- O substituting for N at the Σ5 (210)[001] symmetric tilt boundary in rocksalt TiN, one solute atom per 0.80 nm²: DFT-PBEsol (remark: not checked against measurements) E_seg,min (from a substitutional site in bulk TiN, negative if bound) -0.37 eV